harmonic transition-state theory on RPBE//rev-vdW-DF2 predicts that H atom transfer from adsorbed COH to the Si-terminated Mo5Si3(110) surface, leaving CO* has a log10 of the forward rate constant in s⁻¹ (200 °C) of 2.8, a log10 of the forward rate constant in s⁻¹ (300 °C) of 4.6, a log10 of the forward rate constant in s⁻¹ (400 °C) of 5.8 and a log10 of the backward rate constant in s⁻¹ (300 °C, per site at unit coverages) of -4.2.